1. [PtCl4(H2O)2] (solvent: water), octahedral structure, 2S + 1 = 1: B3LYP-D4/C-PCM with 12 explicit outer waters mean distance from platinum to the coordinated chlorine atoms 2.338 Å, average Pt–O distance to the coordinated water molecules 2.079 Å, number of solute–outer water hydrogen bonds with the solute as donor 4, count of accepted hydrogen bonds from outer-sphere water 3